Computed values

Substitutional P solute on the Pt site at a coherent (111) twin boundary in platinum (Fm3̄m, No. 225) was studied in r2SCAN, where its Bader charge of P at the site nearest the fault plane equals 0.54 e, its dNN(P), site closest to fault plane equals 2.33 angstrom, its Bader charge of P far from the fault equals 0.43 e, its nearest-neighbor distance of P far from the fault equals 2.284 angstrom and its relaxation volume at a bulk-like site far from the fault plane equals 1.5 Å3.

Within r2SCAN on r2SCAN+rVV10 geometries, a surface P atom (bonded to 3 In, and to Si of the adsorbate; 0.3 Å below the adsorbate-free surface's top heavy atom) beside the adsorbed product of the step Si2Cl6 → SiCl3* + SiCl3* (SiCl3 = trichlorosilyl) on bare InP(110) (coverage 0.68 per nm²) (remark: the product may have lower forms) is found to have a ground-state Bader charge of P of -1.17 e and a Bader charge on P in the core-hole state, including the charge of the hole of -1.12 e.